Simulation summary

Within PBE, TlInV2O6 (space group R-3) (R-3 order with 100% unlike pairs) is found to have a mean electron mass of 4.75 m_e. Within r2SCAN+D3(BJ), a 2D slab of In2Ga4Se3S3 (uniaxial strain of +6% parallel to the shortest primitive vector) is found to have a mean electron mass of 0.23 m_e.